MgCd2Se3 (No. 36) by r²SCAN → energy relative to competing phases 2 meV/atom, E_coh per atom 2.90 eV per atom